| Compound | Case | Functional | Remark | Result |
|---|---|---|---|---|
| clean Si(001)-2×1 | reaction SiH3CH3(g) → SiH3* + CH3* (dissociative adsorption; the two halves go to the two atoms of one dimer) at whichever two nearby dimer atoms give the lowest path (bare Si and bare Si), 2.36 nm² cell | transition-state theory on rev-vdW-DF2//r2SCAN+rVV10 | r2SCAN+rVV10 missed its lab check on barriers | lg(k/s⁻¹), adsorbed state → TS, at 800 °C 6.0; lg(k/s⁻¹), adsorbed state → TS, at 1000 °C 6.9 |
| α-cristobalite SiO2(101) with 4.9 single silanols per nm² | reaction W(CO)6 → W(CO)5* + CO (neutral ligand's displacement), 1.63 nm² cell | transition-state theory on rev-vdW-DF2//r2SCAN+rVV10 | not checked against measurements | lg(k/s⁻¹), adsorbed state → TS, at 300 °C -0.1; lg(k/s⁻¹), adsorbed state → TS, at 400 °C 1.9 |